Computed values

Calculations on Ga2AlP2As (P-3m1) (on the lattice of In2AlP2As) with DFT-LDA yield a calculated energy band gap of 0.00 eV. Calculations on TaNb2Cr2Mo (Cmmm) (+1.2% biaxial strain in the (010) plane) with DFT-LDA yield an atomic volume of 14.9 Å³ per atom. With r2SCAN meta-GGA, we obtain for VRhGe (F-43m, no. 216) a B0 of 187 GPa. With MACE-MPA-0 (machine-learned potential), we obtain for SnO2 (tin dioxide) (I-4, no. 82) a lowest q = 0 optical phonon frequency ν_opt (minus sign if imaginary) of 24.61 cm⁻¹. Calculations on AgTaSe3 (Cmcm, no. 63) with PET-OMat-S (machine-learned potential) yield an atomic volume of 21.7 Å³ per atom. Calculations on Fe3Si (triiron silicide) (Fm-3m, no. 225) (-0.8% [001] uniaxial strain) with HSE06 hybrid DFT yield a net spin moment of 2.08 Bohr magnetons per atom. Experimentally, unstrained Fe3Si (D0_3, Fm-3m) has a saturation moment per atom of 1.27 μB (6.5 K, bulk, prepared at 800 C). Calculations on Ba2MgO2Cl2 (C2/m, no. 12) with M05 yield a calculated energy band gap of 6.30 eV. With B3LYP, we obtain for BaZnO2 (barium zincate) (Cmcm, no. 63) (at a pressure of 8 GPa) (remark: doubtful: differences from other cells or methods may come from unequal k-meshes, smearings or other settings; without LO-TO splitting) an ω_max(Γ) of 681 cm⁻¹. With TASK, we obtain for MgCd3Sn2O8 (R-3m, no. 166) a conduction-band effective mass of 0.26 m0. With PET-OMAD-S (machine-learned potential), we obtain for Na3Sr3P2Sb (P-62m, no. 189) a G_Hill of 26.11 GPa, a Hill-averaged Young's modulus of 62.69 GPa, a single-crystal elastic constant C11 of 63.69 GPa, a single-crystal elastic constant C12 of 16.01 GPa, a single-crystal elastic constant C13 of 20.15 GPa and a single-crystal elastic constant C33 of 75.90 GPa. With SevenNet-0 (machine-learned potential), we obtain for Sc2HfTe4 (Cmmm) (+2% biaxial strain in the (001) plane) an atomic volume of 28.8 Å³ per atom. With r2SCAN meta-GGA, we obtain for La4Pd2Zn2BC (I4/mmm, no. 139) (+2.4% uniaxial deformation along [100], cell otherwise fixed) a nearest-neighbor distance averaged over all atoms of 2.506 Å, a shortest bond length from B to its first coordination sphere of 1.942 Å and a longest B bond length in the first coordination shell of 1.942 Å. With r2SCAN meta-GGA, we obtain for PbZrF6 (Fm-3m) an atomic volume of 22.3 Å³ per atom. With HSE06 hybrid DFT, we obtain for AlGeP (P3m1, no. 156) (fixed AlSiP cell) a calculated minimum direct band gap of 2.019 eV. Calculations on MnPt2 (Immm, no. 71) with PBEsol+DMFT (remark: not the ground state) yield a largest local d moment surviving at long times in the paramagnet of 3.809 μB and a max. instantaneous d moment of 3.937 μB. Calculations on Y2Mn3FeAl4C2 (Fmmm, no. 69) with PET-OMat-S (machine-learned potential) yield an atomic volume of 14.1 Å³ per atom. With DFT (PBEsol), we obtain for Pb2Cd3SSe4 (Imm2) a vt (polycrystal) of 1.421 km s⁻¹ and a Debye characteristic temperature from elastic data of 159.1 K. Calculations on Pb2AlTaO6 (Fm-3m) with SevenNet-0+D3(BJ) (machine-learned potential) yield a lowest q = 0 optical phonon frequency ν_opt (minus sign if imaginary) of -32.44 cm⁻¹. Calculations on ZrTi3S8 (R-3m) with vdW-DF2 yield a heat of formation of -1.54 eV/atom. With HSE06 hybrid DFT, we obtain for ZrPtSn (F-43m) (+3% uniaxial strain along [001]) an atomic volume of 21.7 Å³ per atom. With PBEsol+DMFT, we obtain for NaRhSe2 (P-3m1) a largest local d moment surviving at long times in the paramagnet of 0.018 μB and a max. instantaneous d moment of 1.165 μB. With AM05, we obtain for BaPtZn2Si (I4mm, no. 107) an atomic volume of 20.0 Å³ per atom. Calculations on Fe3Al (triiron aluminide) (Fm-3m, no. 225) (under biaxial strain of +1% in the (001) plane) with HSE12s (remark: doubtful: the cells may be in different spin or electronic states, so their differences needn't come from the stated change) yield a lowest q = 0 optical phonon frequency ν_opt (minus sign if imaginary) of -351.0 cm⁻¹. With DFT-LDA, we obtain for LiO4Cl (I-42m) a G_Hill of 20.35 GPa, a Hill-averaged Young's modulus of 51.57 GPa, a single-crystal elastic constant C11 of 75.54 GPa, a single-crystal elastic constant C12 of 41.38 GPa and a single-crystal elastic constant C13 of 26.68 GPa.